{"formula": "GaSbTe", "sg": "Pnma, no. 62", "xc": "r2SCAN+rVV10", "atomic volume [Å^3/atom]": 30.1}
{"formula": "BaBi2O4 (barium bismuth oxide)", "sg": "C2/m, no. 12", "xc": "HSE06+D3", "theoretical energy band gap [eV]": 3.67}